Simulation summary

P42/nmc tetragonal Hf₀.₅Zr₀.₅O₂:(Ta,N), Ta on 3.12% of cation sites, N on 1.56% of anion sites, cell and ions relaxed to zero stress, single Zr₁₆Hf₁₅TaO₆₃N SQS cell by r²SCAN+rVV10 → Born effective charge Z* of Ta (average) 5.81 e, Born effective charge Z* of Hf (average) 5.34 e, Born effective charge Z* of Zr (average) 5.42 e, Born effective charge Z* of O (average) -2.69 e, Born effective charge Z* of N (average) -3.18 e
Mo (molybdenum) (space group Im3̄m), freestanding 0.47-nm-diameter nanowire oriented along the [111] direction, 3 atoms per unit cell, competing magnetic state with local moments up to 0.41 μ_B summing to 1.22 μ_B by r²SCAN (remark: the relaxation wasn't fully converged; magnetic here, unlike the bulk, perhaps spuriously; its moments are unsure; functionals differ widely on its moments) → energy per 3-atom cell relative to the spin state with moments of up to 0.57 μB summing to 0.87 μB 0.001 eV